{"formula": "rhombohedral Au₂Ti₆N₅", "sg": "R3̄m", "xc": "DFT (r2SCAN)", "formation energy [eV atom⁻¹]": -1.58}
{"formula": "rhombohedral Ba₆Ca₆Mg(CO₃)₁₃", "sg": "R3", "xc": "DFT (r2SCAN)", "formation energy [eV atom⁻¹]": -2.43}